DFT results

Task: estimate the PET-OMAD-S (machine-learned potential) result for a (11-20)-oriented trigonal Si3GeSn2 surface (space group P3m1, trigonal) (film thickness: 6.1 Å, termination: H).
Answer: surface formation energy with respect to the bulk and H2 molecules 0.116 J/m²

Task: estimate the DFT (PBEsol) result for a Ge-on-P substitution in zircon-type YPO4 (1 out of 6) (remark: doubtful: the moment doesn't fit the electron count, so bands are partly filled on this k-mesh).
Answer: total magnetic moment per cell 0.778 μ_B and largest single-site spin moment (m_max) 0.053 μ_B

Task: estimate the PBE+D3(BJ) result for In5P2As3 (space group Imm2).
Answer: formation energy -0.19 eV/atom

Task: estimate the DFT (PBE) result for hexagonal TaMoN2 (space group P6_3/mmc, hexagonal) (remark: without LO-TO splitting).
Answer: highest Γ-point phonon frequency 614 cm^-1

Task: estimate the DFT (PBEsol) result for monoclinic Cd3ZnS4 (space group Cm, monoclinic).
Answer: hole conductivity effective mass (directional harmonic mean) 0.344 m_e

Q: What does TPSS give for IrCo2NiAl4 (space group Pmmm) (remark: doubtful: it includes the strain energy of another functional's geometry)?
A: The formation energy is -0.70 eV/atom.

Q: What does HSE06@PBE give for rhombohedral KNbO3 (space group R-3, rhombohedral)?
A: The computed band-gap energy is 5.98 eV.

Task: estimate the DFT (PBE) result for tetragonal ReMoO6 (space group P4/mmm, tetragonal).
Answer: density of states within about 0.4 eV of the Fermi energy 0.164 states/eV per atom

Task: estimate the B3LYP result for Al5In3P4As2Sb2 (space group Cm) (remark: doubtful: it includes the strain energy of another functional's geometry).
Answer: formation energy referenced to the Pm phases of In4P2AsSb and Al4P2AsSb 17.08 meV/atom

Task: estimate the DFT (PBE) result for a Sb-on-Sn substitution in tetragonal SnS2 (space group I4_1/amd, tetragonal) (1 out of 8).
Answer: unit-cell parameter a 7.470 Å, unit cell dimension c 10.57 Å, average distance from the dopant site to its 6 nearest neighbors 2.666 Å and relative change in volume per atom 0.403 %

Task: estimate the DFT-LDA result for a (100)-oriented monoclinic Ge6Si surface (space group C2/m, monoclinic) (film thickness: 16.3 Å, termination: H).
Answer: computed Eg^dir 0.754 eV

Task: estimate the DFT (PBE) result for Mg6SeS2Te3 (space group P-62m).
Answer: volume per atom 22.8 A^3/atom

Q: What does DFT (PBEsol) give for a neutral As-site vacancy (site 1 of 5) in rhombohedral In4GaAs5 (space group R3m, rhombohedral) (30-atom simulation cell)?
A: The average outward relaxation of the first-neighbor shell around the defect is -0.346 Å and the maximum host-atom displacement Δr_max is 0.367 Å.

Task: estimate the DFT-LDA result for a (001)-oriented B1 AlN surface (12.2 Å thick film).
Answer: E_surf 1.67 J/m²

Q: What does vdW-DF-C09 give for monoclinic Co6Pd (space group C2/m, monoclinic)?
A: The magnetization M is 1.47 μB/atom.

Q: What does MACE-MPA-0 (machine-learned potential) give for Ga5As3Sb2 (space group Cm)?
A: The formation energy is -0.25 eV/atom.

Q: What does DFT (PBEsol) give for cubic CrCo2Al (space group Fm-3m, cubic)?
A: The computed band-gap energy is 0.00 eV.
When CrCo2Al (Fm-3m) is measured, the band gap is 0 eV (L2_1, metallic, no gap).

Task: estimate the DFT (PBEsol) result for a neutral Zn-site vacancy in rhombohedral HgZnTe2 (space group R3m, rhombohedral) (biaxial ε∥ = +2.4% in (0001) ({111} in cubic indices), 28 atoms/cell).
Answer: computed E_gap (HOMO-LUMO) 0.000 eV and computed width of the largest electronic gap close to EF 0.216 eV

Task: estimate the DFT (PBEsol) result for cubic LiAg3 (space group Pm-3m, cubic).
Answer: unscreened plasma energy averaged over polarisation directions 7.852 eV and direction-averaged resistivity scaling figure of merit (ρ0λ) 9.480 10⁻¹⁶ Ω m²

Task: estimate the HSEsol result for cubic CsRbZrCl6 (space group F-43m, cubic) (remark: doubtful: it includes the strain energy of another functional's geometry).
Answer: formation energy referenced to the Fm-3m phases of Rb2ZrCl6 and Cs2ZrCl6 1.593 meV/atom

Task: estimate the DFT (PBEsol) result for a (010)-oriented orthorhombic Au2S3 surface (space group Fdd2, orthorhombic) (10.6 Å thick film).
Answer: mean nearest-neighbour (NN) spacing 2.331 Å

Q: What does PET-OMat-S (machine-learned potential) give for a neutral Se-on-Ga antisite (site 2 of 2) in defect chalcopyrite HgGa2Se4 (space group I-4) (35-atom cell, from the pure elements)?
A: The formation energy E_f is 3.09 eV.

Q: What does PET-OMat-S (machine-learned potential) give for a neutral Ti-site vacancy (site 1 of 2) in rhombohedral LiInTi2O6 (space group R3, rhombohedral) (relative to the pure elements, supercell of 40 atoms)?
A: The formation energy E_f is 13.96 eV.

Q: What does DFT-LDA give for a 2D sheet of InSb3Te6 (remark: doubtful)?
A: The ionization potential is 5.14 eV.